Calculated properties

Task: estimate the RPBE-D3//r²SCAN+rVV10 result for MoOCl4 adsorbed at the bare (-111) face of monoclinic ZrO2 (molecular adsorption, coverage 0.75 nm⁻²) (remark: not checked against measurements; partly dissociated, with a bond stretched by over 18%).
Answer: binding energy to the surface (negative if bound) -2.70 eV

Task: estimate the HSE06-D3(BJ)//r²SCAN+rVV10 result for the reaction O-SiH2I* + H2O2 → O-SiHI(OH)* + H2O (oxidant's insertion; following O-H* + SiH2I2 → O-SiH2I* + HI; the grafted Si is bonded to one O of the surface) on α-cristobalite SiO2(101) surface with 4.9 single silanol groups/nm² (lateral cell size 1.63 nm²).
Answer: calculated pre-reaction bandgap of the thin slab with surface states included 6.28 eV, ε_HOMO of the starting slab relative to the vacuum level -7.59 eV and pre-reaction slab LUMO (vs. vacuum) -1.31 eV

Q: What does HSE give for a Pb_{B} center in Al7BN8 (#8) (ordered compound, μi set to the pure elements) (remark: not checked against measurements)?
A: The defect formation energy E^f for a mid-gap Fermi level is 3.47 eV, the thermodynamically stable charge state at EF = E_VBM + Eg/2 is 1 e, the defect formation energy ΔHD,q (q = +1, EF = EV) is 0.95 eV, the defect formation energy ΔHD,q (q = 0, EF = EV) is 3.75 eV and the defect formation energy ΔHD,q (q = -1, EF = EV) is 6.58 eV.

Q: What does r²SCAN+rVV10 give for the etch step (*Si)2SiF2 + Cl2(g) → (*Si)SiClF2 + *SiCl (Cl2 breaking the Si-Si back bond; once the site has reacted with 1 F2) on fluorine-passivated Si(100)-2×1 surface with one fluorine atom on each dimer atom (1.18 nm² slab model)?
A: The outward dipole moment of the cell at the TS relative to the unreacted surface is -0.20 e Å.

Task: estimate the HSE06 ΔSCF result for a Si atom (bonded to 1 N at 1.84 Å, 2 Si at 2.38 to 2.49 Å and 1 Ge at 2.53 Å; bonded to the added N; 1.8 Å into the Si0.75Ge0.25 from the Si0.75Ge0.25/SiO2 interface at the channel's upper face) at N on Si's site with added H (charge 0; 3.2 Å into the Si0.75Ge0.25 from the Si0.75Ge0.25/SiO2 interface at the channel's upper face) in a stack of HfO2/SiO2 on strained Si0.75Ge0.25(001) with the in-plane lattice constant of Si (remark: atoms' shifts narrowly missed their lab check; one small model of the interface; the alloy is an ordered stand-in; the frozen core made Si's shifts 12% too large in test molecules).
Answer: Si 2p XPS chemical shift relative to the average binding energy inside defect-free Si0.75Ge0.25 0.97 eV

Task: estimate the HSE result for the N_{O}–N_{O} center in HfO2 (#29) (charge +3, spin 1/2, on the O site with 3 Hf at a mean 2.10 Å and the O site with 4 Hf at a mean 2.18 Å, about C1 symmetry, nucleus: O with 3 Hf at 2.02 to 2.10 Å, 2.87 Å from the atom with the most spin) (remark: the electron may be partly the host's own).
Answer: smallest-magnitude principal value of the ¹⁷O hyperfine tensor -4.04 MHz, intermediate-magnitude principal value of the ¹⁷O hyperfine tensor -4.19 MHz, ¹⁷O A-tensor eigenvalue of largest magnitude -11.5 MHz and core correction A1c to the ¹⁷O Fermi-contact hyperfine coupling 1.76 MHz

Q: What does binary-encounter-Bethe (BEB) theory on Hartree-Fock orbitals with an ωB97M-V threshold give for gaseous MoI (name: molybdenum monoiodide) (remark: not checked against measurements; its ionization threshold is unsure)?
A: The total ionization cross section at an incident electron energy of 8 eV is 0.0184 Å² and the total ionization cross section at an incident electron energy of 10 eV is 0.849 Å².

Q: What does r²SCAN+rVV10 give for ferroelectric orthorhombic (Pca2_1) Hf0.5Zr0.5O2(111) sandwiched between short-circuited Ir(111) electrodes (6 cation planes thick, ordered alloy, fcc Ir strained to fit the film, abrupt single-domain model, polarization counted from cubic fluorite, with 1/2 O removed for each outermost cation at its top interface, at the top electrode) (remark: this method missed its lab check; includes any change in the interface's bonding)?
A: The n-type SBH difference between polarization states (away from minus toward the electrode) is 0.03 eV and the effective screening length λ_eff is 0.003 Å.

Task: estimate the r²SCAN on HSE06 geometries result for Cu on Zn's site next to Na on Zn's site in wurtzite ZnO (P63mc) (charge -1, spin 1/2, about Cs symmetry, nucleus: O with 3 Zn at 1.95 to 1.97 Å and 1 Cu at 2.00 Å, 2.0 Å from the atom with the most spin, mean of 2 alike).
Answer: ¹⁷O quadrupolar coupling constant CQ -0.63 MHz and net unpaired spin inside the atomic Voronoi polyhedron 0.054 electrons

Task: estimate the result of a mean-field microkinetic model on RPBE//rev-vdW-DF2 (worse than guessing on published processes) for thermal Mo ALD on Mo(110) with Mo((CH3)3CN)2(N(CH3)2)2 as the precursor and then H2 as the co-reactant (doses: 10 Pa for 2 s then 100 Pa for 10 s, with 5 s purges) (remark: this model missed its lab check; the model has no sink for the precursor's carbon, so any that stays limits growth; no growth of Mo, with solid Mo2C favoured; that may be false, as this functional puts deposition too far uphill).
Answer: net Mo growth per cycle at 300 °C 0.00 atoms/nm²

Q: What does r²SCAN+rVV10//rev-vdW-DF2 give for the elementary step CO* -> C* + O* on the Ir(100) surface (remark: not checked against measurements)?
A: The reaction energy for separately adsorbed reactants and products is 0.64 eV.

Task: estimate the HSE06 on r²SCAN+rVV10 geometries result for perovskite BaTiO3 with 6 Sr for Ba and 6 Zr for Ti in 8 formula units (one quasi-random cell, stress-free, space group Cc) (remark: not checked against measurements).
Answer: calculated VBM–CBM gap 4.49 eV

Task: estimate the LDA on r²SCAN+rVV10 geometries result for La substituting for Hf at the 180° domain wall on (010) in ferroelectric orthorhombic (Pca2_1) HfO2 (tetragonal pattern kept, polar layers in register, +1% biaxial strain across the polar axis, charge -1, defect at (0, 0, 0) of the non-polar parent cell, one defect per 53 Å² of wall, wall moving with O staying in its cation tetrahedron) (remark: not checked against measurements; uncorrected for its images' field, which can attract the wall).
Answer: overall barrier to wall passage through the defect, lower-barrier direction 0.527 eV and overall DW propagation barrier across the defect site (harder direction) 0.642 eV

Q: What does r²SCAN give for a Zn atom (bonded to 5 O at 1.98 to 2.49 Å) in amorphous oxide with a metal composition of In:Ga:Zn = 2:1:2 (melt-quench model no. 6, without defects) (remark: such values missed their lab check; a learned potential made the glass)?
A: The ⁶⁷Zn C_Q is 25.7 MHz and the quadrupolar asymmetry parameter ηQ is 0.27.

Task: estimate the r²SCAN result for an O dangling bond (backed by one Si) near the interface of SiO2 on the polar faces of 4H-SiC (3.3 Å into the amorphous SiO2 from interface 1, the Si face, (0001), of 4H-SiC against SiO2, total charge +1, reaction: among the atoms of O-H + H on an anion, a step that breaks Si-C, O-H and O-H and forms C-H and O-H) (remark: one path at one site in one model; an end point may not be fully relaxed; the path dips below its end; the same calculation in HSE06 missed its lab check).
Answer: energy of final state w.r.t. neutral dangling bond + gas-phase H2 + hole at the valence band top of 4H-SiC -4.97 eV

Q: What does G0W0@ωB97X-D3(BJ)//ωB97X-D3(BJ) give for gaseous IrCl3(NH2) (name: amidotrichloroiridium) (remark: not checked against measurements)?
A: The negative of the energy of occupied level 1 relative to vacuum, counted from the highest, degenerate levels grouped is 9.8 eV, the negative of the energy of occupied level 2 relative to vacuum, counted from the highest, degenerate levels grouped is 10.0 eV, the negative of the energy of occupied level 3 relative to vacuum, counted from the highest, degenerate levels grouped is 10.3 eV, the negative of the energy of occupied level 4 relative to vacuum, counted from the highest, degenerate levels grouped is 11.0 eV, the negative of the energy of occupied level 5 relative to vacuum, counted from the highest, degenerate levels grouped is 11.3 eV and the negative of the energy of occupied level 6 relative to vacuum, counted from the highest, degenerate levels grouped is 11.6 eV.

Q: What does rev-vdW-DF2 give for an adlayer of PtCp on Pt(111) (lateral cell area: 1.69 nm²)?
A: The eΦ at an adsorbate coverage of 5.3 per nm² is 4.47 eV and the average Bader charge per adsorbate at a coverage of 5.3 nm⁻² is 0.03 e.

Q: What does harmonic transition-state theory on RPBE//rev-vdW-DF2 give for the surface step Al(C2H5)3I* + ZrI3* → Al(C2H5)2I* + Zr(C2H5)I3* at the Al-terminated (110) facet of D0_23-type ZrAl3 (remark: a reactant or product has no intact minimum)?
A: The log10 of the forward rate constant in s⁻¹ at 200 °C, per site at unit coverages is 1.6, the log10 of the forward rate constant in s⁻¹ at 300 °C, per site at unit coverages is 3.3 and the log10 of the forward rate constant in s⁻¹ at 400 °C, per site at unit coverages is 4.5.

Task: estimate the r²SCAN result for interstitial Os (Os_{i}) diffusion in Ti2AlN (#194).
Answer: net Bader charge of the Os atom in the transition state -3.97 e, m_Os at the TS 0 μB, saddle-point relaxation volume 14.8 Å³, nearest osmium-aluminum distance at the transition state 2.28 Å and nearest osmium-titanium distance at the transition state 2.53 Å

Task: estimate the HSE06 on r²SCAN geometries result for a Ga atom (bonded to 4 O; 3.21 Å from the defect) at interstitial H (charge -1; as H on metal; nearest metals Ga at 1.6 Å, Ga at 1.7 Å, Ga at 2.7 Å, Ga at 3.1 Å and Ga at 3.1 Å) in amorphous InGaO_x (In/Ga = 1/5) (remark: such values missed their lab check; a learned potential made the glass; usually not the lowest form at this charge).
Answer: C_Q (e²qQ/h) of ⁷¹Ga 14.2 MHz

Q: What does GGA-PBEsol give for Ca and Sn co-doped wurtzite AlN (12.5% and 12.5% of cation sites, respectively) (zero pressure, single Al36Ca6Sn6N48 SQS realization, lowest switching path found with all atoms free to move independently, 48 f.u.) (remark: not checked against measurements)?
A: The energy barrier to polarisation reversal, ΔEb is 67.6 meV per formula unit.

Task: estimate the r²SCAN result for an O atom (bonded to 1 In, 1 Ga and 1 Zn; 2.52 Å from the defect) at an O vacancy holding one H (charge -1; as H on metal; the missing O was bonded to 2 Ga and 1 Zn; nearest metals Ga at 1.4 Å, Zn at 1.9 Å, Ga at 2.3 Å, Ga at 3.0 Å and Zn at 3.4 Å) in amorphous InGaZnO4 (remark: not checked against measurements; a learned potential made the glass; it may ionize in a larger cell; metals trap two of the electrons, and in HSE06 such forms are almost never as stable as charge +1; without the cell's charged background, about 0.2 eV higher per unit of positive charge; with the core hole its sign may differ).
Answer: initial-state ΔBE(O 1s) vs. the O mean in the defect-free film -0.45 eV and initial-state O 1s core-level binding energy shift relative to the same atom in the defect-free structure -0.30 eV

Q: What does LAK with a full core hole on r²SCAN geometries give for an O atom (neighbours Ga at 1.78 Å (which has 4 O), Zn at 1.88 Å (4 O), Zn at 1.97 Å (4 O)) in amorphous oxide with a metal composition of In:Ga:Zn = 2:1:3 (undefected host, quenched structure no. 7, broadening width 1 eV, energies corrected to reproduce the experimental peak in ZnO) (remark: not checked against measurements; a learned potential made the glass)?
A: The O K-edge absorption cross section at the 1st of 2 peaks is 1.08 Mb and the O K-edge XANES peak height (absolute cross section, 2nd of 2 peaks) is 0.84 Mb.

Q: What does HSE06 on r²SCAN geometries give for an O atom (bonded to 3 Ga; to 4 Ga without the defect; 2.85 Å from the defect) at an O vacancy holding two H (charge +2; as one H on metal and a hydroxyl; the missing O was bonded to 3 Ga; nearest metals Ga at 1.8 Å, Ga at 1.8 Å, Ga at 2.3 Å, Ga at 2.9 Å and Ga at 3.3 Å) in amorphous-phase Ga2O3 (remark: such values missed their lab check; a learned potential made the glass; the sign means little, as η is near 1)?
A: The C_Q(¹⁷O) is -4.51 MHz.

Task: estimate the r²SCAN result for an extra Rh atom in borophosphosilicate glass with three B and two P to 14 Si (charge +2, Fermi level at mid-gap, mean over cells' lowest sites) (remark: not checked against measurements; the glass is a bond-switching model).
Answer: heat of solution relative to bulk Rh 5.36 eV and E_sol vs. isolated Rh atom -0.04 eV

Task: estimate the HSE result for a vacant N site close to the coherent, pseudomorphic Al0.5Ga0.5N/GaN(0001) interface (interface 1: Ga-polar GaN(0001) in contact with Al0.5Ga0.5N, site 3.5 Å into Al0.5Ga0.5N with 2 Al and 2 Ga neighbours) (remark: one site in one model; one charge is only metastable; this method missed its lab check).
Answer: vertical charge transition level above the GaN VBM (charge +1 → 0) 3.94 eV, reorganisation energy released in charge state 0 after vertical charge transition from +1 0.62 eV, vertical charge transition level above the GaN VBM (charge 0 → +1) 2.57 eV, reorganisation energy released in charge state +1 after vertical charge transition from 0 0.75 eV and mass-weighted atomic displacement on charge capture or emission, ΔQ (+1/0) 2.4 amu^½ Å

Q: What does r²SCAN+rVV10 give for layered hexagonal phase of AlN containing magnesium at 16.7% and zirconium at 16.7% of the cation sites, constrained to stay flat (wz (0001) in-plane lattice, ε∥ = -1%, 1 SQS, Al32Mg8Zr8N48) (remark: not checked against measurements)?
A: The unit-cell parameter a is 3.211 Å and the lattice parameter c is 4.599 Å.

Task: estimate the r²SCAN result for O vacancy close to the Si(001)/Al2O3 interface (6.7 Å inside the a-Al2O3 layer, measured from interface 2 at the lower Si (001) face, site with 3 Al neighbours) (remark: one site in one model; shallow levels aren't counted; a lower structure may be missing).
Answer: charge state of lowest formation energy with EF at the silicon valence band edge 2 e and stable defect charge at the n-type limit of the Si gap (EF = E_CBM) 1 e

Task: estimate the rev-vdW-DF2 result for SiHCl2 on Ru/Si-terminated RuSi(110) (CsCl type) with 14.4 Si/nm² precoverage (lateral cell area: 0.97 nm²).
Answer: minimum Si(ads)-Si(surf) bond distance 2.35 Å, chlorine–silicon bond length in the adsorbate 2.08 Å and silicon–hydrogen bond length in the adsorbate 1.49 Å

Task: estimate the r²SCAN+rVV10 result for an N atom (in C6H18N3Sn; bonded to 2 C and Sn, and to Ti of the surface; one of 3 alike) of the adsorbed product of the step Sn(NMe2)4 → Sn(NMe2)3* + NMe2* on bare TiN (100) substrate (adsorbate coverage of 0.86 per nm²) (remark: the product may have lower forms).
Answer: internuclear distance of the nitrogen-carbon bond 1.47 Å, internuclear distance of the nitrogen-tin bond 2.29 Å, bond length between adsorbate N and surface Ti 2.27 Å and height h above the top non-H atom of the adsorbate-free slab 2.3 Å

Task: estimate the HSE06 ΔSCF on r²SCAN+rVV10 geometries result for a Cl atom (bonded to Al of the surface) of reacted Cl2 (split into Cl (on Al) and Cl (on N)) on bare AlN (10-10) substrate (adsorbate coverage of 1.08 per nm²) (remark: not checked against measurements; other products may be lower).
Answer: Cl 2p3/2 BE shift (reference: Cl attached to Cl in Cl2 vapor) -4.46 eV

Q: What does r²SCAN give for a freestanding 2.04-nm-diameter nanowire oriented along the [100] direction of MoSi2 (#139) (78 atoms/cell, cell formula Mo26Si52) (remark: magnetic here, unlike the bulk, perhaps spuriously)?
A: The mean relative bond-length change Δd/d0 on relaxing the ideal bulk-truncated structure is -0.7 % and the max. NW cross-sectional width (nucleus to nucleus) is 19.7 Å.